DFT results

| Crystal | Space group | Case | Theory | Remark | Result |
|---|---|---|---|---|---|
| Ga-Zn-O in the amorphous phase (Ga:Zn at. ratio 5:1) | - | Ga atom (bonded to 4 O; 3.75 Å from the defect) at an O vacancy (charge 0; the missing O was bonded to 3 Ga; nearest metals Ga at 1.6 Å, Ga at 1.6 Å, Ga at 2.9 Å, Zn at 3.7 Å and Ga at 3.7 Å) | LAK on r2SCAN geometries | such values missed their lab check; a learned potential made the glass | ⁷¹Ga quadrupole coupling constant (C_Q) 19.5 MHz |
| the reaction 3 TaSi2(s) + TaH3Cp2(g) → 6 SiC(s) + 4 TaC(s) + 13/2 H2(g) | - | - | RPBE//rev-vdW-DF2 | this method missed its lab check, putting depositions too far uphill | electronic energy change of the reaction, ΔE -2.14 eV; Gibbs free energy of reaction at 200 °C and 1 bar partial pressure of each gas -6.11 eV; Gibbs free energy of reaction at 300 °C and 1 bar partial pressure of each gas -6.68 eV; Gibbs free energy of reaction at 400 °C and 1 bar partial pressure of each gas -7.26 eV |
| amorphous In-Zn oxide (In:Zn = 2:1) | - | O atom (bonded to 2 In and 2 Zn; 2.60 Å from the defect) at an O vacancy holding two H (charge 0; as two H on metals; the missing O was bonded to 4 In; nearest metals In at 2.1 Å, In at 2.3 Å, In at 2.4 Å, In at 2.8 Å and Zn at 3.7 Å) | HSE06 on r2SCAN geometries | such values missed their lab check; a learned potential made the glass | NQCC C_Q for ¹⁷O 3.30 MHz |
| fluorinated wurtzite ZnO(10-10), with 11.9 F per nm² | - | ligand transfer F* + Ga(NMe2)3 → NMe2* + GaF(NMe2)2, which hands NMe2 to a top Zn atom (originally bonded to 4 F and 1 O), 1.34 nm² cell | r2SCAN+rVV10 | the surface is metastable, as it has a lower form | zero-point energy contribution to the adsorption energy prior to reaction 0.07 eV; zero-point energy correction to the reaction energy, from separated reactants to separated products 0.03 eV |
| W | Pm-3n | point defect S_i, most favorable position, S 5-fold coordinated by W | DFT-r2SCAN | - | ħω_min of the three S normal modes (frozen host) 58 meV; S vibrational energy ħω (middle of three modes, frozen host lattice) 58 meV; energy of the highest of the three local vibrational modes of S in a frozen host lattice 62 meV |
| α-Al2O3 | R-3c | C_Al-C_O pair, lowest-energy configuration for each charge state | DFT-HSE06 | the supercell may bias an open shell's anisotropy; not checked against measurements | (0/-1) charge transition level above the VBM at -1.5% hydrostatic volume change 3.527 eV; (0/-1) charge transition level above the VBM at +1.5% hydrostatic volume change 3.516 eV; (0/-1) charge transition level above the VBM at -2% biaxial strain in the (001) plane 3.513 eV; (0/-1) charge transition level above the VBM at +2% biaxial strain in the (001) plane 3.330 eV; (0/-1) charge transition level above the VBM at -1% strain under uniaxial stress along [100], most favorable defect orientation 3.532 eV; (0/-1) charge transition level above the VBM at +1% strain under uniaxial stress along [100], most favorable defect orientation 3.498 eV |
| MoSi2 | I4/mmm | Ga on Mo's site, rich limits set by the pure elements or spontaneous vacancies, ignoring other compounds | PBEsol on r2SCAN geometries | not checked against measurements; may not be converged with the cell's size | dissolution energy of Ga from bulk Ga (Mo-rich) 4.42 eV; dissolution energy of Ga from bulk Ga (Si-rich) 2.62 eV |
| H interstitial in amorphous In-W-O (In:W = 14:1) | - | 156-atom model no. 4 | DFT-r2SCAN | a learned potential made the glass; not checked against measurements; the RPA puts such levels lower in energy; the trap may ionise in a larger cell | E_c − E(+1/-1), lowest-energy site for each charge state -0.82 eV |
| zinc-blende InP | F-43m | V_P-H_i pair, charge 0, C2v symmetry, local vibrational mode: the 3rd highest of 3, a bend or wag of H across its bonds to In and In | DFT-r2SCAN | the cell may be too small; may depend on the cell's size and k-points | H→D isotope shift of the defect's harmonic vibrational frequency -168.2 cm⁻¹; ratio of harmonic wavenumbers before and after replacing the H atom in the defect with deuterium 1.391 |
| SiO2 on the polar faces of GaN | - | O atom (bonded to 1 Si at 1.62 Å and 1 Ga at 1.82 Å with an angle of 125°; 2.7 Å from the defect's centre; 1.0 Å into the amorphous SiO2 from the interface at the Ga face (0001) of GaN) at an O vacancy (charge 0; 0.7 Å into the amorphous SiO2 from the interface at the Ga face (0001) of GaN) in a stack | PBEsol ΔSCF on HSE06 geometries | atoms' shifts narrowly missed their lab check; one small model of the interface | core-level shift (CLS) of O 1s from its mean binding energy inside the pristine (defect-free) amorphous SiO2 -1.68 eV; initial-state contribution to the O 1s core-level shift relative to the mean line position inside defect-free amorphous SiO2 -0.40 eV; final-state shift ΔE_FS(O 1s) vs. the mean line inside a-SiO2 without the defect -1.28 eV |
| adsorbate-free (111) surface of CoSi2 with Si/Co/Si as its top three atomic layers | - | Br atom (bonded to Ti, and to Si and Co of the surface; one of 2 alike) of intact adsorbed TiBr4, surface coverage 0.91 nm⁻² | r2SCAN+rVV10 | partly dissociated, with a bond stretched by over 18%; at best metastable, as a reacted form is lower | Br–Ti bond length 2.89 Å; adsorbate–surface Br–Si bond length 2.45 Å; adsorbate–surface Br–Co bond length 2.61 Å; z coordinate relative to the highest non-hydrogen atom of the slab without adsorbate 2.0 Å |
| Sn-doped (10-13)[1-210] symmetric tilt grain boundary in hcp Ru | - | sitting substitutionally on Ru positions, solute excess counted as 1.5 solute atoms per nm² | DFT-r2SCAN | - | smallest distance between an tin atom and any ruthenium atom 2.78 Å; tin solute charge by Bader partitioning 0.58 e; dilation normal to the GB plane relative to the clean GB 0.06 Å |